First-principles data

With optB88-vdW, we obtain for an ultrathin sheet of TaSnSe4 [P2/m, No. 10] (1 layer) an electron work function of 5.5 eV.
With PBEsol, we obtain for the (010) surface of RhPtO4 [Cmmm] (6.4 Å film) an electron work function of 6.6 eV.
With PBEsol, we obtain for LiFe2ZnAs2(110) [Pmma, No. 51] (3.8 Å film) (remark: doubtful) an electron work function of 4.4 eV.
Calculations on Hf2TiC3(001) [Immm, No. 71] (14.3 Å film) with PBEsol yield an electron work function of 3.5 eV.
Calculations on the (100) surface of TaMn [Cmmm] (6.4 Å film) with PBE yield an electron work function of 3.7 eV.
With PBE, we obtain for a thin film exposing the (100) face of W2MoSi6 (about 12 Å thick ({112} on the underlying tetragonal axes), with Ge for the outermost Si) an electron work function of 4.6 eV.
With r2SCAN, we obtain for LiYGa4(11-20) [P-6m2, No. 187] (4.4 Å film) an electron work function of 4.1 eV.
With LDA, we obtain for HfTaC2(11-20) [R-3m, No. 166] (9.5 Å film) an electron work function of 4.0 eV.